Computed values

r²SCAN+D3(BJ) run on C15H30InN3O3S3 in P-1, no. 2, external pressure of 1.5 GPa (remark: doubtful) finished: hole effective mass m_h* harmonically averaged over directions = 5.250 mₑ